At the r²SCAN level, Zn impurity at the bcc-Mo Σ19(116)[1-10] STGB (substituting for Mo 0.9 Å from the boundary plane, one solute atom per 0.61 nm²) (remark: this method missed its lab check) shows a solute binding energy relative to a substitutional site in bulk Mo, negative if bound of -0.87 eV.